LAK ΔSCF on r2SCAN geometries gives an O atom (neighbours Zn at 1.93 Å (which has 4 O), Zn at 1.97 Å (4 O), Zn at 2.00 Å (4 O), Zn at 2.01 Å (5 O); 3.9 Å from the defect) at an O vacancy holding one H (charge -1; as H on metal; the missing O was bonded to 1 In, 2 Ga and 1 Zn; nearest metals Ga at 1.8 Å, In at 2.5 Å, Ga at 2.5 Å, Zn at 2.7 Å and Zn at 2.9 Å) in a-InGaZnO4 at a low density of 5.53 g/cm³ (remark: not checked against measurements; a learned potential made the glass; it may ionize in a larger cell; metals trap two of the electrons, and in HSE06 such forms are almost never as stable as charge +1; includes a lasting rearrangement of the glass; without the cell's charged background, about 0.2 eV higher per unit of positive charge) a core-level O 1s binding-energy shift (relative to its element's mean in the defect-free film) of -0.54 eV. r2SCAN ΔSCF on r2SCAN+rVV10 geometries gives an O atom (bonded to C, and to Zr of the surface) of intact adsorbed acetic acid on bare (-111) surface of monoclinic ZrO2 (coverage 0.75 per nm²) (remark: not checked against measurements; at best metastable, as a reacted form is lower) a core-level O 1s binding-energy shift (relative to O bonded to C in gaseous AcOH) of -1.85 eV, an initial-state part of the O 1s shift (relative to O bonded to C in gaseous AcOH) of 0.22 eV and a final-state (screening) part of the O 1s shift (relative to O bonded to C in gaseous AcOH) of -2.07 eV. PBEsol ΔSCF on HSE06 geometries gives an O atom (bonded to 1 H at 1.00 Å and 2 Si at 1.74 Å; bonded to the added H; 2.6 Å into the amorphous SiO2 from the interface) at interstitial H (charge +1; 3.0 Å into the amorphous SiO2 from the interface) in a stack of SiO2 on Si0.75Ge0.25(110) strained to Si (remark: atoms' shifts narrowly missed their lab check; one small model of the interface) a core-level O 1s binding-energy shift (relative to the mean line inside the amorphous SiO2 without the defect) of 2.92 eV, an initial-state part of the O 1s shift (relative to the mean line inside the amorphous SiO2 without the defect) of 3.05 eV and a final-state (screening) part of the O 1s shift (relative to the mean line inside the amorphous SiO2 without the defect) of -0.13 eV. r2SCAN ΔSCF on HSE06 geometries gives an O atom (bonded to 2 Si at 1.62 to 1.64 Å with an angle of 130°; 2.6 Å from the defect's centre; 0.2 Å into the Si from the interface) at interstitial H (charge 0; spin moment 1 μB; 1.9 Å into the Si from the interface) in a stack of SiO2 on Si(001) (model 2) (remark: atoms' shifts narrowly missed their lab check; one small model of the interface; the mean of any spin-split line) a core-level O 1s binding-energy shift (relative to the same atom without the defect) of -0.12 eV.